DFT results

Compound & Space group & System & Functional & Remark & Isotropic HFCC of ²⁹Si [MHz] & Axial component b of the ²⁹Si hyperfine tensor (A∥ = a + 2b) [MHz] \\
\hline
zinc-blende SiGe & - & iron in an interstitial position, an ordered alloy, charge +1, spin 3/2, about C3v symmetry, nucleus: Si with 4 Ge at 2.38 to 2.44 Å and 1 Fe at 2.50 Å, 2.5 Å from the atom with the most spin & DD-PBE0 on HSE06 geometries & the isotropic part lacks core polarization & 4.27 & 1.03 \\
4H-SiC & P63mc, #186 & substitutional oxygen impurity at the carbon site next to a substitutional boron impurity at the silicon site, 4H polytype, charge 0, spin 1/2, on the hexagonal site of C and the quasi-cubic site of Si, about Cs symmetry, nucleus: Si with 4 C at 1.88 to 1.90 Å, 3.06 Å from the atom with the most spin, mean of 2 alike & PBEsol on HSE06 geometries & the isotropic part lacks core polarization & -40.1 & -1.99 \\
β-Si3N4 & P63/m & Al on Si's site next to C on Si's site, charge 0, spin 1/2, about C1 symmetry, nucleus: Si with 4 N at 1.71 to 1.75 Å, 3.32 Å from the atom with the most spin & PBEsol on HSE06 geometries & the isotropic part lacks core polarization & 6.64 & -0.61 \\
diamond cubic Si & Fd-3m & Al on Si's site next to a vacancy of Si, charge -2, spin 1/2, about C2h symmetry, nucleus: Si with 4 Si at 2.36 to 2.39 Å, 4.02 Å from the atom with the most spin, mean of 4 alike & HSE06 & the isotropic part lacks core polarization & -6.02 & -1.35 \\
low quartz (SiO2) & - & fluorine in an interstitial position, charge 0, spin 1/2, about C1 symmetry, nucleus: Si with 4 O at 1.61 to 1.62 Å, 6.52 Å from the atom with the most spin & PBEsol on HSE06 geometries & the isotropic part lacks core polarization & -2.36 & -0.31 \\
sinoite (Si2N2O) & - & hydrogen in an interstitial position next to a nitrogen vacancy defect, charge -1, spin 1/2, about C1 symmetry, nucleus: Si with 1 O at 1.65 Å, 2 N at 1.75 to 1.77 Å and 1 Si at 2.52 Å, 3.11 Å from the atom with the most spin & r2SCAN on HSE06 geometries & this charge is never the stable one; the isotropic part lacks core polarization & -386 & -18.7 \\